## Ga₂In₅SbN₈ (P3m1, trigonal), on the lattice of In5Ga2AlN8
TPSS results
average DOS within approximately ±0.4 eV of the Fermi level: 0.127 states/eV per atom